First-principles data

Q: What does r²SCAN+D4 give for the (0 1 0) facet of CdZn3S2Se2 in Cm, No. 8 (d_slab = 4.0 Å)?
A: The EA is 3.3 eV.

Task: estimate the TASK result for a 2D form of InSb3S6 in Cmc21, No. 36 (1-layer-thick film).
Answer: EA 3.8 eV

Q: What does rev-vdW-DF2 give for a 2D form of W3MoS7Se in Pm, No. 6 (1-layer-thick film) (remark: doubtful)?
A: The EA is 4.0 eV.

Task: estimate the DFT (r2SCAN) result for a neutral vacant O site (next to 1 Pt and 2 Sn) in a sheet of SnPtO4 (36 atoms/cell) (remark: doubtful).
Answer: EA 5.3 eV

Q: What does rev-vdW-DF2 give for a 2D form of W2SeTe3 in P21/m, No. 11 (number of layers: 2)?
A: The EA is 3.8 eV.

Task: estimate the hybrid DFT (HSE06) result for the (1 1 0) facet of RhAsS in P213, No. 198 (d_slab = 8.1 Å).
Answer: EA 4.3 eV

Task: estimate the hybrid DFT (HSE06) result for the (11-20) facet of GaAl3As3Sb in P3m1, No. 156 (d_slab = 10.2 Å).
Answer: EA 3.8 eV

Q: What does r²SCAN+D4 give for the (100) surface of Cd2Zn3SSe4 in C2 (18.2 Å film)?
A: The EA is 4.5 eV.

Q: What does DFT (PBEsol) give for the (1 1 0) facet of anticotunnite Cs2S (d_slab = 13.5 Å)?
A: The EA is 1.0 eV.

Task: estimate the DFT-LDA result for the (1 0 0) facet of SrCaMgAsSb in Cmc21, No. 36 (d_slab = 9.0 Å).
Answer: EA 3.3 eV

Q: What does HSEsol give for the (0 0 1) facet of CsZnBr3 in C2/m, No. 12 (d_slab = 5.8 Å)?
A: The EA is 1.9 eV.

Q: What does DFT (PBEsol) give for a 2D form of TaMoSe3Te?
A: The EA is 5.1 eV.